Relaxed structures from a DFT study of interstitial H in amorphous Ga-Sn oxide (Ga:Sn = 1:1)

They can include metastable forms and reference structures, such as a clean host or a free molecule. Learned potentials proposed many of the starting structures, and made any amorphous part.

A periodic cell (Ga28HO98Sn28, charge +1), relaxed in r2SCAN:
155
Lattice="12.4724 0 0 0 12.4724 0 0 0 12.4724" pbc="T T T"
O 4.522 3.506 0.118
O 11.508 0.063 0.322
Ga 9.126 7.851 0.304
O 9.216 1.95 0.441
Sn 0.433 1.543 0.469
O 8.077 6.311 0.599
Ga 9.711 0.244 0.733
O 7.761 9.122 0.696
Ga 10.22 3.451 0.961
O 2.935 10.961 1.021
O 2.09 2.811 1.087
Ga 12.297 8.164 1.093
O 12.367 10.071 1.063
O 5.915 10.812 1.144
Ga 2.44 4.663 1.247
Ga 7.515 4.675 1.316
O 4.164 1.261 1.428
O 10.493 7.652 1.557
O 2.001 8.083 1.563
O 11.775 2.774 1.688
O 5.797 5.058 1.79
Ga 5.096 3.311 1.889
O 4.689 8.261 1.865
Ga 1.186 11.144 1.921
O 8.795 11.621 1.885
O 0.862 5.148 2.028
O 1.172 0.511 2.083
O 6.815 2.735 2.058
Ga 6.428 9.097 2.119
O 9.033 4.096 2.161
Sn 4.601 11.917 2.165
O 3.315 5.742 2.561
Ga 5.065 6.514 2.617
H 7.006 12.271 2.641
Ga 3.209 9.104 2.674
Ga 2.56 1.787 2.828
O 6.723 7.438 2.996
O 0.026 7.828 3.036
O 6.304 0.254 3.142
O 3.915 3.209 3.302
O 11.081 5.373 3.332
Sn 1.629 6.655 3.289
Sn 0.035 3.9 3.443
O 1.739 10.37 3.48
O 4.308 10.415 3.504
Sn 10.616 7.347 3.586
O 7.146 10.149 3.593
O 3.51 0.388 3.778
O 8.918 0.958 3.835
Sn 7.282 2.024 3.822
Sn 9.005 11.1 3.832
Ga 9.522 4.567 3.863
O 1.321 2.458 4.063
O 9.889 9.253 4.08
O 8.876 6.329 4.202
O 2.884 7.921 4.221
O 10.89 3.096 4.407
O 5.478 5.619 4.455
O 8.094 3.711 4.731
O 0.896 5.39 4.662
Ga 2.912 11.103 4.739
O 10.726 11.88 4.685
Ga 10.464 1.315 4.841
Sn 7.013 6.944 4.9
O 5.782 2.241 5.119
Sn 4.466 4.018 5.205
Ga 4.441 0.931 5.404
O 5.445 8.389 5.421
Sn 6.459 10.167 5.533
O 10.969 7.443 5.686
O 8.136 11.394 5.69
Ga 3.684 8.197 5.865
O 7.847 8.52 5.864
Ga 9.655 8.698 5.929
O 5.046 11.676 5.862
O 12.149 0.966 5.957
O 3.403 2.421 5.971
O 3.148 5.377 6.024
O 3.08 9.917 6.24
O 2.642 12.446 6.173
Sn 1.506 1.746 6.285
O 9.723 2.106 6.425
O 0.41 3.481 6.4
Ga 8.354 4.238 6.472
Ga 1.314 5.107 6.478
O 7.392 5.828 6.608
Sn 11.488 11.627 6.596
Ga 11.131 3.307 6.743
O 10.116 4.868 6.787
O 10.202 10.069 6.988
O 5.195 4.275 7.218
Ga 10.958 6.521 7.349
O 0.567 10.933 7.449
O 0.317 6.209 7.58
O 3.606 7.437 7.554
O 6.729 10.371 7.559
O 7.76 3.013 7.714
Sn 3.752 11.305 7.654
Sn 8.585 11.112 7.787
O 9.372 7.537 7.891
O 10.175 12.411 7.965
O 2.176 4.308 8.143
Sn 3.737 5.493 8.088
Ga 7.714 6.758 8.172
O 1.394 1.521 8.279
O 4.787 0.309 8.436
Sn 9.205 1.674 8.39
O 10.979 2.849 8.579
O 4.634 9.69 8.684
O 7.749 0.269 8.751
Sn 6.273 3.716 8.84
O 6.445 7.616 9.095
O 1.152 8.551 9.08
Ga 6.499 9.424 9.167
Ga 0.564 10.338 9.171
O 7.626 5.193 9.345
Sn 3.144 8.55 9.29
O 8.49 9.792 9.324
O 2.523 10.886 9.294
O 11.181 6.962 9.391
Sn 1.386 3.023 9.507
O 4.795 4.791 9.671
O 11.212 10.19 9.706
Sn 0.618 6.646 9.756
O 2.703 6.571 9.784
Sn 9.98 8.53 9.777
Sn 6.019 0.193 9.98
O 0.186 4.644 10.015
O 6.266 2.252 10.171
O 9.184 2.38 10.283
Sn 10.947 3.533 10.463
O 6.377 10.692 10.597
O 2.942 3.096 10.662
O 8.679 7.427 10.887
O 0.76 10.817 11.04
O 12.431 2.302 11.078
O 4.324 0.067 11.239
Sn 7.319 6.011 11.204
O 3.166 9.029 11.297
Sn 2.719 11.186 11.404
Ga 4.346 5.032 11.464
Ga 7.809 2.241 11.588
O 5.49 6.418 11.69
O 7.095 0.481 11.791
O 10.496 8.859 11.795
Sn 11.36 10.678 11.768
O 9.401 11.465 11.808
O 1.911 0.619 11.865
O 0.612 7.438 11.855
Sn 3.531 1.806 12.032
O 7.396 4.012 12.01
O 10.386 4.546 11.998
O 2.839 5.738 12.281
Ga 2.438 7.589 12.295
Sn 7.479 10.948 12.315

A periodic cell (Ga28HO98Sn28, charge +1), relaxed in HSE06:
155
Lattice="12.4724 0 0 0 12.4724 0 0 0 12.4724" pbc="T T T"
O 4.494 3.536 0.15
O 11.519 0.073 0.243
Ga 9.11 7.878 0.306
Sn 0.441 1.539 0.45
O 9.213 1.912 0.451
O 8.087 6.317 0.583
Ga 9.742 0.215 0.75
O 7.741 9.148 0.685
Ga 10.216 3.414 0.951
O 12.376 10.069 1.032
O 2.935 10.991 0.976
O 2.091 2.808 1.079
Ga 12.27 8.166 1.078
O 5.93 10.847 1.14
Ga 2.456 4.664 1.225
Ga 7.535 4.686 1.298
O 4.166 1.267 1.422
O 10.47 7.673 1.567
O 2.018 8.085 1.56
O 11.788 2.771 1.656
O 5.848 5.052 1.845
Ga 5.106 3.326 1.905
O 4.705 8.271 1.872
Ga 1.194 11.139 1.893
O 9.04 11.521 1.933
O 0.883 5.136 2.026
O 1.16 0.505 2.052
O 6.79 2.67 2.07
O 9.029 4.076 2.141
Ga 6.421 9.137 2.118
Sn 4.576 11.931 2.131
O 3.331 5.753 2.531
Ga 5.083 6.527 2.619
Ga 3.212 9.092 2.679
Ga 2.538 1.799 2.822
O 6.723 7.495 3.024
O 0.021 7.796 3.004
O 6.167 0.226 3.295
O 3.918 3.216 3.307
O 11.076 5.368 3.329
Sn 1.639 6.65 3.263
Sn 0.034 3.906 3.429
H 6.637 11.835 3.406
O 1.736 10.366 3.452
O 4.286 10.436 3.466
Sn 10.613 7.339 3.584
O 7.114 10.279 3.599
O 3.452 0.384 3.761
Sn 7.263 1.976 3.819
Ga 9.518 4.547 3.841
O 8.891 0.924 3.889
Sn 9.065 11.113 3.857
O 1.304 2.472 4.041
O 9.885 9.248 4.092
O 8.87 6.315 4.179
O 2.885 7.911 4.214
O 10.888 3.081 4.36
O 5.475 5.636 4.469
O 0.904 5.399 4.639
O 8.11 3.676 4.72
Ga 2.89 11.113 4.718
O 10.75 11.905 4.732
Ga 10.461 1.331 4.855
Sn 7.023 6.936 4.899
O 5.782 2.265 5.119
Sn 4.472 4.011 5.202
Ga 4.461 0.917 5.337
O 5.453 8.405 5.431
Sn 6.477 10.156 5.57
O 10.951 7.44 5.676
O 8.161 11.363 5.707
O 7.855 8.519 5.838
O 3.408 2.4 5.939
Ga 3.687 8.214 5.856
Ga 9.663 8.715 5.934
O 5.053 11.669 5.862
O 12.165 0.987 5.993
O 3.148 5.346 6.02
O 3.074 9.927 6.217
O 2.636 12.439 6.172
Sn 1.525 1.749 6.3
O 9.742 2.124 6.439
O 0.421 3.485 6.384
Ga 8.373 4.226 6.452
Ga 1.311 5.114 6.457
O 7.417 5.825 6.599
Sn 11.49 11.658 6.627
Ga 11.155 3.307 6.776
O 10.131 4.862 6.79
O 10.208 10.087 6.993
O 5.195 4.281 7.213
Ga 10.954 6.524 7.338
O 3.595 7.43 7.536
O 0.552 10.943 7.465
O 0.312 6.21 7.566
O 6.749 10.373 7.569
Sn 3.747 11.307 7.631
O 7.774 3.033 7.721
Sn 8.597 11.115 7.804
O 9.374 7.538 7.894
O 10.167 12.426 7.974
O 2.174 4.333 8.148
Sn 3.736 5.496 8.066
Ga 7.721 6.756 8.167
O 1.413 1.569 8.287
O 4.788 0.285 8.432
Sn 9.196 1.684 8.393
O 10.973 2.848 8.591
O 4.621 9.677 8.648
O 7.75 0.276 8.739
Sn 6.272 3.731 8.827
O 6.456 7.626 9.077
O 1.156 8.557 9.071
Ga 6.489 9.427 9.16
Ga 0.564 10.337 9.175
O 7.613 5.201 9.347
Sn 3.137 8.554 9.277
O 8.497 9.792 9.325
O 2.536 10.892 9.284
O 11.194 6.991 9.376
Sn 1.413 3.055 9.518
O 4.789 4.803 9.648
Sn 0.62 6.652 9.731
O 11.213 10.18 9.72
O 2.689 6.587 9.764
Sn 9.978 8.53 9.784
Sn 6.012 0.212 9.963
O 0.185 4.654 9.999
O 6.276 2.265 10.141
O 9.202 2.368 10.284
Sn 10.97 3.517 10.462
O 6.368 10.706 10.573
O 2.96 3.115 10.677
O 8.679 7.428 10.884
O 0.76 10.837 11.024
O 12.469 2.328 11.07
O 4.319 0.098 11.225
Sn 7.335 6.002 11.201
O 3.149 9.036 11.274
Ga 4.334 5.032 11.442
Sn 2.716 11.213 11.373
Ga 7.828 2.231 11.582
O 5.514 6.38 11.69
O 7.09 0.482 11.754
O 1.922 0.639 11.848
O 10.488 8.867 11.795
Sn 11.358 10.678 11.757
O 9.381 11.454 11.822
O 0.598 7.443 11.853
Sn 3.53 1.821 12.044
O 7.409 4.002 12.01
O 10.382 4.504 11.987
O 2.837 5.753 12.263
Ga 2.418 7.602 12.283
Sn 7.459 10.957 12.278

A periodic cell (Ga28HO98Sn28, charge -1), relaxed in r2SCAN:
155
Lattice="12.4724 0 0 0 12.4724 0 0 0 12.4724" pbc="T T T"
O 11.52 0.047 0.261
Ga 9.066 7.817 0.3
O 9.184 1.913 0.441
Sn 0.482 1.491 0.486
O 4.152 3.769 0.508
O 8.013 6.28 0.565
Ga 9.737 0.222 0.7
O 7.717 9.093 0.725
Ga 10.224 3.391 0.944
Ga 12.232 8.113 1.083
O 12.283 10.016 1.08
O 2.825 10.771 1.085
O 1.974 2.715 1.24
Ga 2.52 4.574 1.234
O 5.928 10.858 1.229
Ga 7.526 4.635 1.278
O 10.434 7.586 1.549
O 4.041 1.154 1.582
O 1.982 8.039 1.58
O 11.746 2.71 1.698
O 8.883 11.533 1.83
O 4.685 8.271 1.883
O 6.741 2.587 2.033
Ga 5.096 3.383 2.045
O 5.94 5.037 2.029
O 0.921 5.096 2.028
Ga 1.126 11.063 1.959
O 1.071 0.411 2.128
O 9.021 4.041 2.131
Ga 6.399 9.11 2.159
Sn 4.758 11.961 2.408
O 3.354 5.723 2.559
Ga 3.179 9.164 2.611
Ga 5.061 6.53 2.67
Ga 2.503 1.679 2.851
O 6.717 7.467 3.035
O -0.001 7.768 3.009
O 11.092 5.332 3.296
Sn 1.653 6.626 3.26
O 3.948 3.144 3.445
Sn 0.07 3.854 3.416
O 1.677 10.304 3.531
Sn 10.596 7.314 3.573
O 7.098 10.187 3.618
O 4.277 10.392 3.581
O 6.007 0.374 3.727
O 8.914 0.925 3.788
Sn 7.257 1.986 3.832
Ga 9.54 4.536 3.823
Sn 8.941 11.142 3.809
O 3.364 0.312 3.903
O 9.857 9.256 4.037
O 1.323 2.415 4.109
O 8.87 6.297 4.174
O 2.89 7.902 4.2
O 10.925 3.059 4.415
O 5.426 5.676 4.555
O 8.152 3.676 4.692
O 0.895 5.368 4.655
O 10.71 11.868 4.693
Ga 10.46 1.286 4.819
Ga 2.8 11.092 4.802
Sn 7.013 6.932 4.924
Ga 4.705 0.921 5.206
O 5.919 2.417 5.287
Sn 4.484 3.983 5.283
O 5.456 8.389 5.457
Sn 6.419 10.185 5.563
O 10.948 7.429 5.669
O 8.121 11.387 5.706
Ga 3.682 8.182 5.839
O 7.855 8.505 5.873
Ga 9.656 8.719 5.87
O 12.149 0.973 6.016
O 3.505 2.269 6.003
O 5.013 11.688 5.981
O 3.127 5.317 6.067
Sn 1.578 1.689 6.323
O 3.083 9.875 6.266
O 2.435 12.301 6.287
O 9.71 2.049 6.407
O 0.459 3.428 6.443
Ga 8.399 4.193 6.432
Ga 1.305 5.067 6.476
O 7.442 5.788 6.604
Sn 11.484 11.627 6.604
Ga 11.166 3.214 6.714
O 10.165 4.808 6.739
O 10.195 10.05 6.97
O 5.208 4.329 7.256
Ga 10.944 6.473 7.321
O 0.489 10.789 7.443
O 3.607 7.428 7.542
O 0.302 6.17 7.576
O 6.736 10.319 7.577
O 7.8 3.022 7.708
Sn 3.704 11.323 7.67
Sn 8.59 11.064 7.794
O 9.379 7.468 7.907
O 10.182 12.376 7.996
Sn 3.73 5.495 8.126
O 2.201 4.272 8.196
Ga 7.721 6.708 8.181
O 1.455 1.509 8.343
Sn 9.179 1.631 8.389
O 4.73 0.296 8.539
O 10.955 2.81 8.556
O 7.742 0.199 8.738
O 4.645 9.687 8.729
Sn 6.285 3.69 8.825
O 6.436 7.552 9.118
O 1.117 8.484 9.094
Ga 6.498 9.374 9.187
Ga 0.543 10.28 9.183
Sn 3.118 8.559 9.266
O 8.498 9.711 9.294
O 2.479 10.77 9.277
O 7.613 5.163 9.366
O 11.164 6.883 9.422
Sn 1.468 2.998 9.588
O 4.792 4.722 9.707
O 11.2 10.115 9.727
O 2.706 6.547 9.757
Sn 0.608 6.596 9.759
Sn 9.968 8.455 9.79
Sn 6.001 0.095 10.026
O 6.454 2.16 10.027
O 0.2 4.6 10.025
O 9.231 2.301 10.3
Sn 10.978 3.463 10.447
O 6.457 10.612 10.638
O 2.928 3.165 10.871
O 8.614 7.392 10.885
O 0.001 2.259 11.082
O 0.74 10.802 11.052
Sn 7.197 6.009 11.185
O 3.132 8.96 11.293
O 4.331 12.241 11.286
Ga 4.159 4.97 11.454
Sn 2.705 11.082 11.485
Ga 7.801 2.204 11.556
O 7.111 0.431 11.783
H 5.326 2.036 11.805
O 5.377 6.312 11.761
O 10.434 8.819 11.806
Sn 11.337 10.63 11.771
O 9.404 11.44 11.775
O 2.005 0.599 11.903
O 0.536 7.462 11.854
O 7.308 3.962 11.998
O 10.38 4.476 11.975
Sn 3.698 1.704 12.093
O 2.667 5.747 12.24
Ga 2.368 7.57 12.305
Sn 7.498 10.942 12.387

A periodic cell (Ga28HO98Sn28, charge -1), relaxed in HSE06:
155
Lattice="12.4724 0 0 0 12.4724 0 0 0 12.4724" pbc="T T T"
O 11.516 0.042 0.234
Ga 9.062 7.832 0.305
O 9.179 1.882 0.45
Sn 0.486 1.478 0.482
O 4.165 3.765 0.513
O 8.055 6.265 0.561
Ga 9.744 0.196 0.726
O 7.709 9.109 0.718
Ga 10.223 3.357 0.946
O 2.778 10.724 1.035
Ga 12.219 8.106 1.075
O 12.275 10.006 1.061
O 1.993 2.696 1.218
Ga 2.525 4.568 1.218
O 5.957 10.893 1.24
Ga 7.543 4.631 1.289
O 4.022 1.111 1.586
O 10.424 7.609 1.564
O 1.995 8.021 1.572
O 11.763 2.707 1.678
O 4.703 8.29 1.884
Ga 1.123 11.052 1.935
O 8.943 11.53 1.891
O 0.94 5.08 2.033
O 5.954 5.076 2.009
O 1.067 0.399 2.115
O 6.733 2.625 2.083
Ga 5.099 3.44 2.068
O 9.039 4.035 2.133
Ga 6.408 9.129 2.172
Sn 4.808 11.986 2.441
O 3.365 5.727 2.543
Ga 3.178 9.177 2.575
Ga 5.063 6.551 2.67
Ga 2.497 1.663 2.845
O 0.003 7.746 2.99
O 6.711 7.486 3.055
Sn 1.667 6.625 3.243
O 11.104 5.34 3.312
Sn 0.077 3.858 3.417
O 3.963 3.157 3.459
O 1.689 10.312 3.509
O 4.272 10.411 3.544
Sn 10.603 7.319 3.579
O 7.097 10.204 3.633
O 6.016 0.4 3.753
O 8.889 0.936 3.842
Ga 9.553 4.537 3.822
Sn 8.95 11.146 3.84
O 3.376 0.321 3.916
Sn 7.254 2.008 3.864
O 1.321 2.419 4.087
O 9.863 9.262 4.052
O 8.877 6.301 4.165
O 2.897 7.899 4.185
O 10.928 3.06 4.389
O 0.918 5.371 4.639
O 5.441 5.665 4.556
O 8.169 3.683 4.707
O 10.701 11.891 4.723
Ga 10.452 1.308 4.833
Ga 2.805 11.099 4.786
Sn 7.021 6.926 4.924
Ga 4.698 0.924 5.229
O 5.912 2.425 5.307
Sn 4.486 3.983 5.293
O 5.458 8.396 5.464
Sn 6.426 10.176 5.572
O 10.936 7.434 5.672
O 8.121 11.37 5.719
Ga 3.681 8.191 5.827
O 7.856 8.497 5.865
Ga 9.653 8.73 5.875
O 12.156 0.979 6.033
O 3.494 2.273 6.005
O 5.011 11.673 5.973
O 3.13 5.295 6.077
O 3.075 9.881 6.246
Sn 1.58 1.685 6.342
O 2.442 12.304 6.289
O 9.724 2.074 6.426
O 0.464 3.427 6.427
Ga 8.415 4.198 6.446
Ga 1.305 5.069 6.463
O 7.456 5.791 6.604
Sn 11.465 11.646 6.617
Ga 11.182 3.22 6.752
O 10.177 4.809 6.759
O 10.18 10.068 6.971
O 5.204 4.337 7.268
Ga 10.939 6.483 7.323
O 0.459 10.803 7.449
O 3.584 7.42 7.529
O 0.296 6.163 7.569
O 6.739 10.319 7.574
O 7.804 3.037 7.726
Sn 3.697 11.308 7.658
Sn 8.581 11.067 7.805
O 9.375 7.468 7.919
O 10.158 12.387 7.99
Sn 3.721 5.498 8.125
O 2.193 4.289 8.209
Ga 7.715 6.715 8.179
O 1.45 1.544 8.35
Sn 9.164 1.637 8.393
O 4.73 0.267 8.523
O 10.945 2.804 8.574
O 7.733 0.206 8.734
O 4.624 9.673 8.701
Sn 6.276 3.702 8.829
O 6.428 7.566 9.084
O 1.104 8.482 9.084
Sn 3.096 8.559 9.247
Ga 6.48 9.375 9.17
Ga 0.529 10.274 9.178
O 8.494 9.713 9.294
O 2.472 10.758 9.261
O 7.593 5.17 9.371
O 11.171 6.909 9.407
Sn 1.483 3.015 9.601
O 4.768 4.713 9.701
Sn 0.602 6.589 9.733
O 2.683 6.559 9.739
O 11.187 10.109 9.738
Sn 9.956 8.456 9.793
Sn 5.979 0.108 10.018
O 6.439 2.17 10.022
O 0.192 4.597 10.019
O 9.236 2.285 10.3
Sn 10.993 3.434 10.455
O 6.443 10.622 10.614
O 2.93 3.141 10.883
O 8.606 7.395 10.883
O 0.729 10.803 11.033
O 0.022 2.262 11.086
Sn 7.24 5.979 11.202
O 3.111 8.95 11.264
O 4.306 12.232 11.26
Ga 4.192 4.966 11.466
Sn 2.689 11.071 11.466
Ga 7.811 2.19 11.551
O 5.423 6.29 11.741
O 7.104 0.423 11.757
H 5.306 2.005 11.809
O 10.429 8.815 11.8
Sn 11.333 10.622 11.766
O 9.388 11.411 11.819
O 2 0.582 11.911
O 0.526 7.442 11.856
O 7.333 3.948 12.011
O 10.378 4.43 11.969
Sn 3.682 1.686 12.111
O 2.694 5.746 12.232
Ga 2.352 7.562 12.288
Sn 7.472 10.934 12.349

A periodic cell (Ga28HO98Sn28, charge +1), relaxed in r2SCAN:
155
Lattice="12.4724 0 0 0 12.4724 0 0 0 12.4724" pbc="T T T"
O 11.498 0.029 0.218
O 4.453 3.505 0.179
Ga 9.137 7.841 0.316
O 9.188 1.9 0.437
Sn 0.428 1.495 0.467
O 8.122 6.282 0.592
Ga 9.732 0.205 0.702
O 7.765 9.133 0.709
Ga 10.205 3.4 0.961
O 2.902 10.833 1.025
O 2.083 2.746 1.103
Ga 12.328 8.125 1.127
O 12.336 10.032 1.096
Ga 2.46 4.605 1.212
O 5.962 10.861 1.188
Ga 7.527 4.657 1.308
O 4.187 1.206 1.46
O 1.999 8.029 1.537
O 10.499 7.667 1.589
O 11.755 2.719 1.695
O 4.697 8.247 1.845
Ga 5.092 3.296 1.917
O 5.838 5.02 1.852
Ga 1.203 11.105 1.904
O 6.79 2.64 2.022
O 0.894 5.107 2.015
O 1.121 0.465 2.09
Ga 6.418 9.068 2.108
O 9.018 4.049 2.162
O 9.068 11.898 2.222
Sn 4.81 11.992 2.359
O 3.345 5.673 2.532
Ga 5.065 6.495 2.639
Ga 3.217 9.154 2.595
Ga 2.537 1.732 2.838
H 9.011 0.586 2.976
O 6.731 7.414 2.985
O 0.058 7.774 3.056
O 11.085 5.332 3.257
Sn 1.682 6.617 3.275
O 3.962 3.124 3.356
Sn 0.056 3.884 3.434
O 1.753 10.309 3.456
O 4.347 10.405 3.531
Sn 10.662 7.286 3.612
O 7.137 10.119 3.569
O 6.052 0.428 3.699
O 9.011 1.338 3.704
O 3.406 0.33 3.802
Sn 7.2 2.115 3.858
Ga 9.537 4.55 3.852
Sn 9.017 10.86 3.925
O 1.319 2.439 4.06
O 8.904 6.318 4.207
O 2.948 7.886 4.16
O 9.985 9.159 4.155
O 10.944 3.135 4.488
O 5.453 5.635 4.481
O 8.114 3.754 4.739
O 0.892 5.375 4.658
Ga 2.855 11.096 4.747
O 10.614 11.907 4.736
Ga 10.523 1.334 4.871
Sn 7.015 6.937 4.896
Ga 4.695 0.933 5.175
O 5.882 2.444 5.315
Sn 4.46 4.003 5.261
O 5.448 8.381 5.426
Sn 6.377 10.193 5.506
O 8.068 11.429 5.649
O 10.996 7.365 5.733
Ga 3.676 8.182 5.833
O 7.853 8.538 5.803
O 3.469 2.281 5.922
O 4.968 11.684 5.909
O 12.147 0.946 5.96
O 3.131 5.343 6.037
Ga 9.652 8.57 6.04
O 3.058 9.878 6.215
O 2.428 12.314 6.199
Sn 1.556 1.692 6.281
O 9.702 2.094 6.417
O 0.445 3.431 6.432
Ga 8.362 4.236 6.486
Ga 1.317 5.064 6.481
O 7.406 5.83 6.606
Sn 11.466 11.618 6.615
Ga 11.15 3.281 6.74
O 10.124 4.836 6.847
O 10.144 10.066 6.958
O 5.18 4.329 7.264
Ga 10.982 6.464 7.399
O 3.567 7.425 7.528
O 6.714 10.349 7.518
O 0.49 10.822 7.461
O 0.34 6.154 7.612
Sn 3.651 11.339 7.622
O 7.758 3.024 7.736
Sn 8.548 11.101 7.766
O 9.345 7.534 7.878
O 10.143 12.392 7.971
Sn 3.716 5.506 8.133
O 2.208 4.256 8.159
Ga 7.683 6.742 8.18
O 1.4 1.475 8.282
O 4.705 0.317 8.445
Sn 9.182 1.661 8.381
O 10.976 2.799 8.574
O 4.586 9.699 8.617
O 7.704 0.26 8.718
Sn 6.253 3.714 8.851
O 6.385 7.597 9.058
O 1.106 8.515 9.09
Ga 6.429 9.401 9.103
Sn 3.103 8.561 9.243
Ga 0.531 10.304 9.2
O 8.446 9.79 9.323
O 2.482 10.85 9.3
O 7.619 5.19 9.354
O 11.156 6.943 9.376
Sn 1.413 2.977 9.51
O 4.792 4.785 9.715
O 11.167 10.193 9.734
Sn 0.603 6.613 9.774
O 2.694 6.57 9.773
Sn 9.946 8.523 9.771
Sn 5.963 0.192 9.94
O 0.19 4.604 10.018
O 6.252 2.242 10.174
O 9.183 2.336 10.284
Sn 10.961 3.481 10.457
O 6.282 10.653 10.54
O 2.959 3.015 10.678
O 8.625 7.447 10.877
O 12.45 2.266 11.079
O 0.758 10.73 11.069
Sn 7.328 5.985 11.215
O 4.32 0.022 11.255
O 3.179 8.98 11.265
Sn 2.72 11.118 11.439
Ga 4.367 5.018 11.498
Ga 7.797 2.208 11.572
O 7.097 0.43 11.721
O 5.516 6.393 11.756
O 0.602 7.398 11.841
O 10.5 8.789 11.78
Sn 11.366 10.604 11.796
O 1.911 0.55 11.897
O 7.381 3.982 12.011
O 10.375 4.485 11.991
O 9.345 11.322 11.971
Sn 3.528 1.743 12.069
Sn 7.376 10.891 12.211
O 2.825 5.703 12.253
Ga 2.433 7.553 12.262

A periodic cell (Ga28HO98Sn28, charge +1), relaxed in HSE06:
155
Lattice="12.4724 0 0 0 12.4724 0 0 0 12.4724" pbc="T T T"
O 11.495 0.025 0.207
O 4.475 3.475 0.178
Ga 9.127 7.85 0.319
O 9.185 1.88 0.445
Sn 0.431 1.487 0.469
O 8.13 6.277 0.585
Ga 9.738 0.191 0.729
O 7.744 9.138 0.698
Ga 10.204 3.378 0.96
O 2.853 10.788 0.971
O 2.094 2.746 1.103
Ga 12.321 8.123 1.125
O 12.328 10.025 1.074
Ga 2.443 4.61 1.206
O 5.983 10.895 1.202
Ga 7.533 4.657 1.307
O 4.171 1.175 1.472
O 1.993 8.014 1.525
O 10.492 7.674 1.592
O 11.767 2.719 1.676
O 5.845 5.043 1.841
O 4.701 8.259 1.849
Ga 5.091 3.334 1.928
Ga 1.2 11.101 1.881
O 0.892 5.106 2.024
O 1.125 0.459 2.08
O 6.78 2.667 2.062
Ga 6.417 9.081 2.117
O 9.029 4.055 2.156
O 9.104 11.909 2.266
Sn 4.859 12.018 2.396
O 3.34 5.679 2.518
Ga 5.06 6.505 2.638
Ga 3.209 9.166 2.565
Ga 2.543 1.728 2.839
H 9.008 0.596 3.02
O 6.717 7.427 2.999
O 0.054 7.761 3.045
O 11.094 5.341 3.288
Sn 1.683 6.621 3.267
O 3.971 3.135 3.363
Sn 0.061 3.887 3.439
O 1.762 10.321 3.436
O 4.337 10.424 3.497
Sn 10.658 7.291 3.612
O 7.138 10.13 3.582
O 6.069 0.447 3.724
O 8.989 1.334 3.749
O 3.422 0.341 3.817
Ga 9.542 4.55 3.846
Sn 7.197 2.135 3.883
Sn 9.021 10.862 3.945
O 1.319 2.444 4.043
O 2.943 7.89 4.15
O 8.9 6.321 4.194
O 9.978 9.162 4.156
O 10.947 3.127 4.459
O 5.456 5.629 4.483
O 0.915 5.374 4.647
Ga 2.86 11.103 4.735
O 8.13 3.757 4.752
O 10.605 11.918 4.762
Ga 10.53 1.346 4.885
Sn 7.016 6.933 4.893
Ga 4.69 0.933 5.2
O 5.872 2.452 5.324
Sn 4.459 4.002 5.264
O 5.449 8.39 5.427
Sn 6.388 10.183 5.518
O 10.982 7.371 5.73
O 8.07 11.408 5.66
Ga 3.675 8.19 5.823
O 7.851 8.527 5.795
O 3.46 2.286 5.923
O 4.976 11.671 5.904
O 12.161 0.938 5.965
O 3.131 5.32 6.045
Ga 9.646 8.578 6.043
O 3.057 9.885 6.202
O 2.446 12.318 6.208
Sn 1.559 1.687 6.299
O 9.727 2.106 6.433
O 0.445 3.427 6.415
Ga 8.377 4.25 6.494
Ga 1.315 5.061 6.474
O 7.416 5.838 6.604
Sn 11.451 11.629 6.624
Ga 11.162 3.287 6.773
O 10.137 4.84 6.855
O 10.13 10.078 6.955
O 5.181 4.336 7.265
Ga 10.982 6.476 7.394
O 3.562 7.416 7.517
O 6.722 10.341 7.521
O 0.464 10.831 7.465
O 0.335 6.146 7.606
Sn 3.653 11.324 7.617
O 7.771 3.04 7.744
Sn 8.544 11.1 7.778
O 9.344 7.537 7.884
O 10.127 12.398 7.966
Sn 3.711 5.503 8.126
O 2.204 4.265 8.168
Ga 7.681 6.751 8.179
O 1.394 1.511 8.29
O 4.715 0.283 8.441
Sn 9.174 1.662 8.382
O 10.965 2.799 8.588
O 4.571 9.686 8.609
O 7.703 0.261 8.711
Sn 6.252 3.723 8.842
O 6.39 7.61 9.05
O 1.105 8.514 9.08
Ga 6.419 9.406 9.103
Sn 3.092 8.552 9.232
Ga 0.522 10.297 9.193
O 8.449 9.789 9.322
O 2.482 10.846 9.292
O 7.598 5.196 9.353
O 11.167 6.969 9.36
Sn 1.432 2.994 9.526
O 4.77 4.764 9.701
O 11.16 10.178 9.742
Sn 0.598 6.61 9.76
O 2.676 6.57 9.752
Sn 9.938 8.52 9.777
Sn 5.958 0.2 9.938
O 0.188 4.601 10.011
O 6.272 2.245 10.143
O 9.201 2.312 10.285
Sn 10.98 3.454 10.463
O 6.288 10.665 10.534
O 2.96 3 10.703
O 8.633 7.429 10.874
O 0.742 10.75 11.048
O 0.002 2.272 11.087
O 4.304 0.029 11.241
Sn 7.346 5.967 11.218
O 3.159 8.967 11.239
Sn 2.701 11.118 11.418
Ga 4.374 4.986 11.494
Ga 7.812 2.2 11.561
O 7.091 0.43 11.703
O 5.534 6.351 11.729
O 0.594 7.381 11.827
O 10.48 8.8 11.779
Sn 11.359 10.603 11.788
O 1.911 0.547 11.908
O 7.403 3.973 12.013
O 10.378 4.446 11.981
O 9.332 11.312 12.007
Sn 3.524 1.728 12.091
O 2.839 5.694 12.247
Ga 2.42 7.543 12.245
Sn 7.364 10.896 12.205
